Q: What does optB88-vdW//rev-vdW-DF2 give for the reaction IrCl(CO)3* → IrCl(CO)2* + CO* on Si-terminated IrSi(011) (axes b < a < c) precovered with 7.6 Cl per nm² (surface cell area 1.57 nm²) (remark: the same calculation in rev-vdW-DF2 missed its lab check on clean surfaces' barriers; a bond is so stretched that an adsorbate may be little more than its pieces; the layer rearranges into a higher form than its reference, and a lower one may exist; an adsorbed state may be short-lived; it may split as it lands)?
A: The transition-state energy relative to the adsorbed reactant is 0.52 eV.

Task: estimate the optB88-vdW//rev-vdW-DF2 result for the reaction Ru(acac)3* → Ru(CH3C(O)CHC(CH2)O)(acac)2* + H* on Ru(0001) precovered with 23.9 B per nm² (1.59 nm² cell, acac: acetylacetonate) (remark: the same calculation in rev-vdW-DF2 missed its lab check on clean surfaces' barriers; the surface itself rearranges; the layer rearranges into a lower form than its reference; the search may have missed a lower arrangement of the layer).
Answer: transition-state energy relative to the adsorbed reactant 1.24 eV, energy of the activated complex relative to the reactant in the gas phase -0.74 eV and coverage-induced shift of the transition-state energy from its clean-surface value, both relative to the gas phase 2.14 eV

Task: estimate the rev-vdW-DF2 result for the dissociation of adsorbed OC(O)CC(O)O into adsorbed OC(O)CCO and O on Ir(100) (remark: this method missed its lab check; the saddle has no imaginary mode on a rigid slab).
Answer: transition-state energy relative to the adsorbed reactant 0.77 eV

Task: estimate the optB88-vdW//rev-vdW-DF2 result for the reaction Zr(CH3)2(Cp)* → Zr(CH3)2* + (Cp)* on Al-terminated D023-ZrAl3(110) (remark: the same calculation in rev-vdW-DF2 missed its lab check; a much lower path may exist; DFT didn't follow the whole path).
Answer: transition-state energy relative to the adsorbed reactant 1.95 eV

Q: What does RPBE//rev-vdW-DF2 give for the reaction Pt(CH3)3(Cp)* → Pt(CH3)3* + (Cp)* on Si-terminated PtSi(011) (axes b < a < c) precovered with 17.7 Pt per nm² (surface cell area 1.58 nm²) (remark: an adsorbed state may be short-lived; the barrier may be far too high, as the path may not begin at the reactant's lowest pose; the surface itself rearranges)?
A: The transition-state energy relative to the adsorbed reactant is 0.72 eV.

Q: What does optB88-vdW//rev-vdW-DF2 give for Si2Cl6* → SiCl2SiCl3* + Cl* on Co/Si-terminated CoSi(100) with 2.6 preadsorbed CH2CHCH2 per nm² (surface cell area 1.17 nm²) (remark: the same calculation in rev-vdW-DF2 missed its lab check on clean surfaces' barriers; it may split as it lands)?
A: The transition-state energy relative to the adsorbed reactant is 0.20 eV.

Task: estimate the RPBE//rev-vdW-DF2 result for the reaction CH3NC* → CH3N* + C* on Sc/Si-terminated ScSi(010) (axes c < a < b).
Answer: transition-state energy relative to the adsorbed reactant 1.28 eV

Task: estimate the RPBE//rev-vdW-DF2 result for CH3C* → CH2C* + H* on the Ni/Si-terminated NiSi(010) surface (lattice parameters b < a < c).
Answer: transition-state energy relative to the adsorbed reactant 0.74 eV

Task: estimate the optB88-vdW//rev-vdW-DF2 result for the reaction CH2CHCH2* → CH2CHCH* + H* on Al/Cu-terminated θ-CuAl2(101) (remark: the same calculation in rev-vdW-DF2 missed its lab check; the surface itself rearranges).
Answer: transition-state energy relative to the adsorbed reactant 1.29 eV

Task: estimate the rev-vdW-DF2 result for MoOCl3(ads) → MoOCl2(ads) + Cl(ads) on Si-terminated Mo5Si3(110) (remark: this method missed its lab check; a bond is so stretched that an adsorbate may be little more than its pieces; the barrier may be too low, as DFT didn't follow the whole path).
Answer: transition-state energy relative to the adsorbed reactant 0.18 eV

Task: estimate the r²SCAN+rVV10//rev-vdW-DF2 result for the reaction Rh(acac)(cod)* → Rh(acac)* + cod* on Rh(111) precovered with 5.7 NH per nm² (1.57 nm² cell, acac: acetylacetonate, cod: 1,5-cyclooctadiene) (remark: the same calculation in rev-vdW-DF2 missed its lab check on clean surfaces' barriers; only an estimate, as no saddle converged; the slab's lower magnetic state isn't used).
Answer: transition-state energy relative to the adsorbed reactant 1.97 eV

Q: What does r²SCAN+rVV10//rev-vdW-DF2 give for SiH2I2* dissociation to SiHI2* + H* over Si-precovered, Si-terminated NiSi2(111) (15.6 adatoms/nm²) (surface cell area 1.15 nm²) (remark: the same calculation in rev-vdW-DF2 missed its lab check on clean surfaces' barriers; a lower path, on which other bonds change too, may exist; only an estimate, as no saddle converged)?
A: The transition-state energy relative to the adsorbed reactant is 0.62 eV and the energy of the activated complex relative to the reactant in the gas phase is 0.11 eV.